First-principles data

palmierite-type Sr₃V₂O₈, substitutional Ce on the Sr site (6-fold site), 1/6 substitution by DFT (PBEsol) → length of lattice vector a 5.579 Å, c-axis length 19.93 Å, avg. dopant–NN distance (6 neighbors) 2.492 Å, per-atom volume change ΔV/V0 -0.718 %
orthorhombic SiO₂ [Ama2], substitutional P on the O site (site 3 of 3), 1/24 substitution by DFT (PBEsol) (remark: doubtful) → calculated maximum bandgap in the neighbourhood of the Fermi energy 2.876 eV [expt.: undoped SiO2 (amorphous, fused silica): band gap = 9.0 eV (298 K)]
tetragonal MnPd₉Ni₂ [P4/mmm], neutral Mn-on-Ni antisite, 48-atom supercell, elemental reference states by DFT (r2SCAN) → energy of formation -1.57 eV
cubic VZn₇ [Fm-3m] by r2SCAN+D3(BJ)-ATM (remark: doubtful: a missing or small moment may come from starting with too little spin, or none) → density of states N(E) averaged over approximately EF ± 0.4 eV 0.357 states/eV per atom
La9In3N2 [P-3m1], C substituting for N, 1 in 4 by HSE12s → density of states N(E) averaged over approximately EF ± 0.4 eV 0.651 states/eV per atom
monoclinic K₂VBr₆ [C2/m], (001) surface, 17.8 Å thick by DFT (r2SCAN) → surface energy γ 0.08 J/m^2
monoclinic SnPSe₃ [P2₁/c] by optB86b-vdW → calculated maximum bandgap in the neighbourhood of the Fermi energy 1.602 eV, calculated energy gap between occupied and unoccupied states 1.602 eV [expt.: band gap = 1.73 eV (single crystal)]
orthorhombic HfCuGaAl [Pmmm], neutral interstitial H, 32-atom supercell, elemental reference states by DFT (PBEsol) → energy of formation 0.00 eV